Simulation summary

According to r2SCAN, an O atom (neighbours Zn at 1.88 Å (which has 4 O), Zn at 1.93 Å (4 O), In at 2.01 Å (5 O); 2.99 Å from the defect) at an O vacancy holding one H (charge +1; as H on metal; the missing O was bonded to 2 In and 2 Zn; nearest metals In at 2.2 Å, Zn at 2.3 Å, Zn at 3.2 Å, In at 3.3 Å and Ga at 3.5 Å) in low-density amorphous InGaZnO$_{4}$ (5.24 g/cm³) (remark: such values missed their lab check; a learned potential made the glass; includes a lasting rearrangement of the glass) has a ¹⁷O NMR quadrupolar coupling parameter C_Q of 5.55 MHz and a η$_{Q}$ of 0.40. At the r²SCAN+rVV10 level, the reaction O-SiH2I* + NH2 → O-SiHI* + NH3 (hydrogen abstraction by a radical; following O-H* + SiH2I2 → O-SiH2I* + HI; the grafted Si is bonded to one O of the surface) on α-cristobalite SiO$_{2}$(101) surface with 4.9 single silanol groups/nm² (computational cell spanning 1.63 nm^2) shows an energy of the slab's highest occupied state with respect to vacuum prior to reaction of -7.12 eV, an energy of the slab's lowest unoccupied state relative to the vacuum level before reaction of -1.46 eV and an outward dipole moment of the cell at the transition state relative to the unreacted surface of 0.26 e Å.